{"compound": "HZO (HfZrO₄)", "space_group": "Pc", "system": "substitutional La on the Zr site adjacent to substitutional Si on the Hf site (La_Zr–Si_Hf), polar o-phase, (001) planes stacked Hf/Zr/Hf/Zr, q = -1", "method": "DFT-r2SCAN", "remark": "such values missed their lab check", "defect-induced change in the 1s binding energy of one oxygen atom 4.1 Å from the center of the defect (initial-state model, relative to the perfect crystal) [eV]": -0.34}